When CuF⁻ formation by electron attachment to gas-phase CuF2 with loss of a neutral fluorine atom is calculated with PBE0-D3(BJ)//ωB97X-D3(BJ) (remark: not checked against measurements), the thermochemical onset at 0 K is 2.48 eV.
We ran B2GP-PLYP-D3(BJ)//ωB97X-D3(BJ) on dissociative electron attachment to gas-phase GeCl3(NC4H8) yielding Cl⁻ and GeCl2(NC4H8) (ligand: pyrrolidino) (remark: not checked against measurements) and found that its thermochemical onset at 0 K is 0.28 eV.
We ran B2GP-PLYP-D3(BJ)//ωB97X-D3(BJ) on the gas-phase dissociative ionization e⁻ + CF2Br → CFBr + F⁺ + 2 e⁻ (remark: not checked against measurements) and found that its thermochemical onset at 0 K is 21.42 eV.
When dissociative electron attachment to gas-phase Nb(SiH3)F4 yielding F⁻ and Nb(SiH3)F3 is calculated with PBE0-D3(BJ)//ωB97X-D3(BJ) (remark: not checked against measurements), the thermochemical onset at 0 K is 1.89 eV.
We ran CCSD(T)//ωB97X-D3(BJ) on the gas-phase reaction e + PCl3 → PCl2 + Cl⁺ + 2e (remark: not checked against measurements) and found that its thermochemical onset at 0 K is 16.12 eV.
When the gas-phase dissociative electron attachment e⁻ + TeCl(OMe) → TeCl + OCH3⁻ is calculated with ωB97M-V//ωB97X-D3(BJ) (remark: not checked against measurements), the thermochemical onset at 0 K is 0.67 eV.
We ran r2SCAN-D4//ωB97X-D3(BJ) on the gas-phase ion-pair formation e⁻ + SiH3(SMe) → SiH2(SMe)⁺ + H⁻ + e⁻ (remark: not checked against measurements) and found that its thermochemical onset at 0 K is 10.00 eV.
We ran r2SCAN-D4//ωB97X-D3(BJ) on the gas-phase dissociative electron attachment e⁻ + MoMeCl4 → MoCl4 + CH3⁻ (remark: not checked against measurements) and found that its thermochemical onset at 0 K is 1.08 eV.